| Compound | Space group | System | Functional | Remark | Result | experiment |
|---|---|---|---|---|---|---|
| TaTiSi₂ | Pmn2₁, no. 31 | - | PET-MAD-S 1.6 (machine-learned potential) | without LO-TO splitting | top optical phonon 466 cm-1 | - |
| Au₂Ga₂Te₃Se | C2, no. 5 | -3.6% biaxial strain in the (001) plane, other dimensions held | DFT-r2SCAN | - | mean distance to the nearest neighbour 2.508 Å; shortest distance from Te to its first shell of neighbours 2.570 Å; longest distance from Te to its first shell of neighbours 2.693 Å | - |
| MoZn₈ | I4/mmm, no. 139 | - | DFT-PBEsol | - | elastic constant C33 170.5 GPa; elastic constant C44 69.76 GPa; Poisson's ratio (Hill average) 0.313; longitudinal speed of sound in a polycrystal 4.751 km/s; transverse speed of sound in a polycrystal 2.477 km/s; elastic Debye temperature 343.5 K | - |
| Nb₃Zn₂In | P4/mmm, no. 123 | - | DFT-r2SCAN | without LO-TO splitting | top optical phonon 243 cm-1 | - |
| LaCuOS | Cmme, no. 67 | - | PBE0 | - | computed band gap 3.08 eV | LaCuOS (1111): band gap = 3.1 eV (p-type) |
| Mo2Si | P-31m | - | DFT-r2SCAN | without LO-TO splitting | top optical phonon 456 cm-1 | - |
| TiPtPd2 | Cmcm | - | EAM (force field) | - | shear modulus (Hill average) 42.38 GPa; Young's modulus (Hill average) 118.2 GPa; Poisson's ratio (Hill average) 0.394; longitudinal speed of sound in a polycrystal 4.467 km/s; transverse speed of sound in a polycrystal 1.870 km/s; elastic Debye temperature 251.9 K | - |
| MgAu₅Al | P4/mmm, no. 123 | - | DFT-r2SCAN | - | resistivity from phonons at 300 K (in the basal plane) 8.956 μΩ cm; resistivity from phonons at 300 K (along c) 7.675 μΩ cm; electron-phonon coupling constant λ 0.414; electrons' mean free path at 300 K 12.64 nm | - |
| LuH₂S₂Cl | P2₁/m, no. 11 | - | DFT-HSE06 | - | computed smallest direct gap 3.451 eV | - |
| Zr₂Pt₂GeSn | R3m, no. 160 | - | DFT-r2SCAN | - | lattice constant a 4.437 Å; lattice constant c 21.77 Å; density 10.25 g/cm³; mean distance to the nearest neighbour 2.676 Å; mean distance from Ge to its 4 nearest neighbours 2.699 Å | - |
| Rb2CaCl2I2 | I4/mmm | at 4.5 GPa | DFT-HSE06 | - | computed smallest direct gap 5.447 eV | - |
| ZrTiSe₄Br₄ | C2, no. 5 | - | rVV10 | - | mean electron mass 1.06 m_e | - |